Calculations on the fluorine–scandium complex (FC–ScSi) in 4H-silicon carbide (4H polytype, charge +1, spin 1/2, on the hexagonal site of C and the quasi-cubic site of Si, about Cs symmetry, nucleus: Si with 4 C at 1.87 to 1.90 Å, 2.92 Å from the atom with the most spin, mean of 2 alike) with DFT-HSE06 (remark: the isotropic part lacks core polarization) yield an isotropic ²⁹Si hyperfine parameter A<sub>iso</sub> of -28.4 MHz and an A<sub>dip</sub>(²⁹Si) (A∥ = A<sub>iso</sub> + 2A_dip) of -2.15 MHz. With PBEsol on HSE06 geometries, we obtain for silver at a substitutional site (AgSi) in silicon (charge +1, spin 1, about Cs symmetry, nucleus: Si with 4 Si at 2.35 to 2.36 Å, 3.75 Å from the atom with the most spin, mean of 2 alike) (remark: the ground state is unsure; the isotropic part lacks core polarization) an isotropic ²⁹Si hyperfine parameter A<sub>iso</sub> of -9.19 MHz and an A<sub>dip</sub>(²⁹Si) (A∥ = A<sub>iso</sub> + 2A_dip) of -2.27 MHz.